DFT results

At the a collision-limit estimate on ωB97M(2)//PBE0-D3(BJ) level, the gas-phase reaction [Mo(OMe)5]2 → 2 Mo(OMe)5 (remark: not checked against measurements; a ground state's spin is unsure) shows a log10 of the upper limit to the high-pressure-limit rate constant (s⁻¹) at 200 °C of 6.7, a log10 of the upper limit to the high-pressure-limit rate constant (s⁻¹) at 300 °C of 9.4 and a log10 of the upper limit to the high-pressure-limit rate constant (s⁻¹) at 400 °C of 11.2. At the a collision-limit estimate on ωB97M-V//PBE0-D3(BJ) level, the gas-phase reaction Cr(PF3)3 → Cr(PF3)2 + PF3 (remark: not checked against measurements; a ground state's spin is unsure) shows a log10 of the upper limit to the high-pressure-limit rate constant (s⁻¹) at 200 °C of 8.2, a log10 of the upper limit to the high-pressure-limit rate constant (s⁻¹) at 300 °C of 9.9 and a log10 of the upper limit to the high-pressure-limit rate constant (s⁻¹) at 400 °C of 11.2. At the a collision-limit estimate on PBE0-D3(BJ) level, the gas-phase reaction CHCl3 → CHCl2 + Cl (remark: not checked against measurements) shows a log10 of the upper limit to the high-pressure-limit rate constant (s⁻¹) at 200 °C of -15.7, a log10 of the upper limit to the high-pressure-limit rate constant (s⁻¹) at 300 °C of -9.9 and a log10 of the upper limit to the high-pressure-limit rate constant (s⁻¹) at 400 °C of -5.8. At the a collision-limit estimate on PBE0-D3(BJ) level, the gas-phase reaction TiH3 → TiH2 + H (remark: not checked against measurements) shows a log10 of the upper limit to the high-pressure-limit rate constant (s⁻¹) at 200 °C of -9.8, a log10 of the upper limit to the high-pressure-limit rate constant (s⁻¹) at 300 °C of -5.3 and a log10 of the upper limit to the high-pressure-limit rate constant (s⁻¹) at 400 °C of -2.1. According to a collision-limit estimate on r²SCAN-D4//PBE0-D3(BJ), the gas-phase reaction GeMe(NMe2)3 → GeMe(NMe2)2 + NMe2 (remark: not checked against measurements) has a log10 of the upper limit to the high-pressure-limit rate constant (s⁻¹) at 200 °C of -9.1, a log10 of the upper limit to the high-pressure-limit rate constant (s⁻¹) at 300 °C of -3.9 and a log10 of the upper limit to the high-pressure-limit rate constant (s⁻¹) at 400 °C of -0.3. According to a collision-limit estimate on r²SCAN-D4//PBE0-D3(BJ), the gas-phase reaction ZnCl2(NHMe2) → ZnCl2 + HNMe2 (remark: not checked against measurements) has a log10 of the upper limit to the high-pressure-limit rate constant (s⁻¹) at 200 °C of 5.6, a log10 of the upper limit to the high-pressure-limit rate constant (s⁻¹) at 300 °C of 7.6 and a log10 of the upper limit to the high-pressure-limit rate constant (s⁻¹) at 400 °C of 9.0. At the a collision-limit estimate on r²SCAN-D4//PBE0-D3(BJ) level, the gas-phase reaction Zr(NMe2)(OH)3 → Zr(NMe2)(OH)2 + OH (remark: not checked against measurements) shows a log10 of the upper limit to the high-pressure-limit rate constant (s⁻¹) at 200 °C of -38.5, a log10 of the upper limit to the high-pressure-limit rate constant (s⁻¹) at 300 °C of -28.9 and a log10 of the upper limit to the high-pressure-limit rate constant (s⁻¹) at 400 °C of -22.1. According to a collision-limit estimate on ωB97M(2)//PBE0-D3(BJ), the gas-phase reaction [InH2(NEt2)]2 → 2 InH2(NEt2) (remark: not checked against measurements) has a log10 of the upper limit to the high-pressure-limit rate constant (s⁻¹) at 200 °C of -1.9, a log10 of the upper limit to the high-pressure-limit rate constant (s⁻¹) at 300 °C of 2.1 and a log10 of the upper limit to the high-pressure-limit rate constant (s⁻¹) at 400 °C of 4.9. At the a collision-limit estimate on ωB97M(2)//PBE0-D3(BJ) level, the gas-phase reaction [Hf(SH)4]2 → 2 Hf(SH)4 (remark: not checked against measurements) shows a log10 of the upper limit to the high-pressure-limit rate constant (s⁻¹) at 200 °C of 4.2, a log10 of the upper limit to the high-pressure-limit rate constant (s⁻¹) at 300 °C of 7.1 and a log10 of the upper limit to the high-pressure-limit rate constant (s⁻¹) at 400 °C of 9.0. At the a collision-limit estimate on ωB97M-V//PBE0-D3(BJ) level, the gas-phase reaction YF2 → YF + F (remark: not checked against measurements) shows a log10 of the upper limit to the high-pressure-limit rate constant (s⁻¹) at 200 °C of -51.2, a log10 of the upper limit to the high-pressure-limit rate constant (s⁻¹) at 300 °C of -39.6 and a log10 of the upper limit to the high-pressure-limit rate constant (s⁻¹) at 400 °C of -31.4. According to a collision-limit estimate on ωB97M(2)//PBE0-D3(BJ), the gas-phase reaction AuBr → Au + Br (remark: not checked against measurements) has a log10 of the upper limit to the high-pressure-limit rate constant (s⁻¹) at 200 °C of -13.8, a log10 of the upper limit to the high-pressure-limit rate constant (s⁻¹) at 300 °C of -8.8 and a log10 of the upper limit to the high-pressure-limit rate constant (s⁻¹) at 400 °C of -5.4. According to a collision-limit estimate on ωB97M(2)//PBE0-D3(BJ), the gas-phase reaction AlH3(AsH3) → AlH3 + AsH3 (remark: not checked against measurements) has a log10 of the upper limit to the high-pressure-limit rate constant (s⁻¹) at 200 °C of 11.3, a log10 of the upper limit to the high-pressure-limit rate constant (s⁻¹) at 300 °C of 12.1 and a log10 of the upper limit to the high-pressure-limit rate constant (s⁻¹) at 400 °C of 12.6.